Simulation summary

- decomposition of surface-bound CH2CC to surface-bound CHCC and hydrogen adatom on Mo(321): r²SCAN+rVV10//rev-vdW-DF2 (remark: the same calculation in rev-vdW-DF2 missed its lab check) transition-state energy relative to the adsorbed reactant 0.53 eV
- decomposition of surface-bound BH2 to surface-bound BH and hydrogen adatom on Ru(0001): rev-vdW-DF2 (remark: this method missed its lab check) transition-state energy relative to the adsorbed reactant 0.19 eV